ruthenium (Ru) [P63/mmc, #194], adsorbed Br* on the (0001) facet, close-packed A step with fourfold microfacet, stepped (01-19) without reconstruction (A and B steps alternate, average terrace width 10.5 Å), Br* in an hcp hollow at the step, bonded to 2 Ru_edge and 1 Ru_terrace, 8.1 Å of step per Br* by RPBE on rescaled PBEsol geometries (remark: not checked against measurements) → energy relative to its best terrace site -0.09 eV